First-principles data

TaN [Fm-3m], randomly placed O atoms on N sites, 12.0 per 100 lattice sites, or 24% of the N sites by PBEsol (remark: the perfect host distorts too; the lattice partly rebuilt itself on relaxing; a cell changed shape, which a film might not allow) -> typical O–O nearest-neighbor distance 2.60 Å, typical interatomic distance from oxygen to the closest nitrogen atom 2.62 Å, typical interatomic distance from oxygen to the closest tantalum atom 2.12 Å, typical N–N nearest-neighbor distance 2.81 Å, typical interatomic distance from nitrogen to the closest tantalum atom 2.12 Å, typical Ta–Ta nearest-neighbor distance 2.84 Å
amorphous Mo30Si45O25, melt-quenched by PBEsol (remark: its elements have begun to separate, so it may depend on the cell's size; a learned potential made the glass) -> typical O–O nearest-neighbor distance 2.56 Å, typical nearest-neighbor distance d$_{NN}$ from O sites to Mo atoms 3.41 Å, typical nearest-neighbor distance d$_{NN}$ from O sites to Si atoms 1.64 Å, typical Mo–Mo nearest-neighbor distance 2.70 Å, typical nearest-neighbor distance d$_{NN}$ from Mo sites to Si atoms 2.46 Å, typical Si–Si nearest-neighbor distance 2.51 Å
rhodium aluminide [Pm$\bar{3}$m], randomly located oxygen interstitial defects (O_i), concentration of 11.8 per 100 host sites by PBEsol (remark: not fully relaxed) -> typical O–O nearest-neighbor distance 2.62 Å, typical interatomic distance from oxygen to the closest aluminum atom 1.80 Å, typical interatomic distance from oxygen to the closest rhodium atom 2.08 Å, typical Al–Al nearest-neighbor distance 2.91 Å, typical interatomic distance from aluminum to the closest rhodium atom 2.47 Å, typical Rh–Rh nearest-neighbor distance 2.84 Å
titanium aluminide [P4/mmm], randomly located oxygen interstitial defects (O_i), concentration of 2.9 per 100 host sites by PBEsol -> typical O–O nearest-neighbor distance 4.78 Å, typical interatomic distance from oxygen to the closest aluminum atom 1.84 Å, typical interatomic distance from oxygen to the closest titanium atom 2.05 Å, typical Al–Al nearest-neighbor distance 2.78 Å, typical interatomic distance from aluminum to the closest titanium atom 2.81 Å, typical Ti–Ti nearest-neighbor distance 2.78 Å